First-principles data

Cl adsorbed on clean Si(100)-p(2×2) with tilted dimers, 10.2 atoms/nm², cell area 1.18 nm² / r²SCAN+rVV10 (remark: a rebuilt layer, which a real surface needn't reach; from a provisional projection) / initial mean ICOHP of intact Si–Si backbonds, surface Si later bonded to 1 added Cl -5.49 eV / mean ICOHP per intact Si–Si back bond in the modified surface, surface Si carrying 1 added Cl -5.30 eV